Task: estimate the r2SCAN on r2SCAN+rVV10 geometries result for a surface Al atom (bonded to 6 O; 3.5 Å below the adsorbate-free surface's top heavy atom) beside intact adsorbed CH2 on amorphous Al2O3 with 7.2 OH per nm² (coverage 0.90 per nm²) (remark: one small patch, and a learned potential made the glass; the surface is metastable, as it has a lower form; at best metastable, as a reacted form is lower; a bond of the surface opens).
Answer: Bader charge of Al (ground state) 2.52 e and Bader charge of Al (with the core hole, counting its charge) 2.99 e